DFT results

Formula, Symmetry, Method, Width of hyperbolic range [eV], Mean interband ε2 from 800 to 2500 nm
Sr2RhGa3, No. 194, r2SCAN meta-GGA, 0.00, 29
Sc3Zn2Sn, No. 65, r2SCAN meta-GGA, 0.00, 26
Pd3Se4, No. 166, r2SCAN+rVV10, 0.00, 51
Ni3Zn2Al, No. 164, r2SCAN meta-GGA, 0.00, 12
Pd2SnTe, No. 187, r2SCAN meta-GGA, 0.00, 31
YAg8Ga4, No. 139, r2SCAN meta-GGA, 0.00, 49
Ca2GaAl, No. 123, r2SCAN meta-GGA, 0.00, 11
Mg5TaIr6, No. 71, r2SCAN meta-GGA, 0.00, 30